Computed values

CCSD(T)//ωB97X-D3(BJ) run on InF3⁻ + C2H4 channel of dissociative attachment to InF3(C2H4) in the gas phase (remark: not checked against measurements) finished: thermodynamic threshold (T = 0 K) = -1.70 eV